Simulation summary

Calculations on a C vacancy near the interface of SiO2 on 4H-SiC(1-100) (3.7 Å into the 4H-SiC from interface 1, at a site bonded to 4 Si) with HSE06 hybrid DFT (remark: one site in one model; shallow levels aren't counted) yield a most stable defect charge state at the valence-band edge of 4H-SiC of 2 e and a stable charge q for a Fermi energy at the 4H-SiC conduction-band edge of -2 e.
Calculations on Cl added to a threefold-coordinated C atom (bonded to three Si) near the 4H-SiC(0001)–Al₂O₃ interface (1.1 Å into the 4H-SiC from interface 2, the C face, (000-1), of 4H-SiC against Al2O3) with HISS (remark: one site in one model; shallow levels aren't counted; a lower structure may be missing; the passivant also bonds to other atoms; the passivant doesn't stay bonded at the defect; the defect moves or rebonds away from this site; its depth differs with its charge) yield a most stable defect charge state at the valence-band edge of 4H-SiC of 0.00 e and a stable charge q for a Fermi energy at the 4H-SiC conduction-band edge of -2 e.